Simulation summary

formula; space group; theory; result
Cu3O2F2; P21/c; r²SCAN+U; "average Bader charge of Cu 1.26 e; average Bader charge of O -1.13 e; average Bader charge of F -0.76 e"
monoclinic Ca2Na3O6Pu; C2/m, No. 12; r²SCAN+U; "average Bader charge of Na 0.87 e; average Bader charge of Ca 1.54 e; average Bader charge of Pu 2.49 e; average Bader charge of O -1.36 e"
La4N2Te3; C2/m; r²SCAN+rVV10; "average Bader charge of La 1.78 e; average Bader charge of N -1.67 e; average Bader charge of Te -1.26 e"
AgRhF6; Fm-3m; r²SCAN; "average Bader charge of Ag 1.09 e; average Bader charge of Rh 2.23 e; average Bader charge of F -0.55 e"
Fr6Po2O; P-3m1; r²SCAN+rVV10; "average Bader charge of Fr 0.71 e; average Bader charge of Po -1.39 e; average Bader charge of O -1.48 e"
cubic BaFeO3; Pm-3m; r²SCAN+U; "average Bader charge of Ba 1.59 e; average Bader charge of Fe 1.93 e; average Bader charge of O -1.17 e"
Ca2CoIr; R3m; r²SCAN+rVV10; "average Bader charge of Ca 1.08 e; average Bader charge of Co -0.36 e; average Bader charge of Ir -1.81 e"
orthorhombic Pt2Sc2Si3; Cmcm, No. 63; r²SCAN; "average Bader charge of Sc 1.59 e; average Bader charge of Pt -1.47 e; average Bader charge of Si -0.08 e"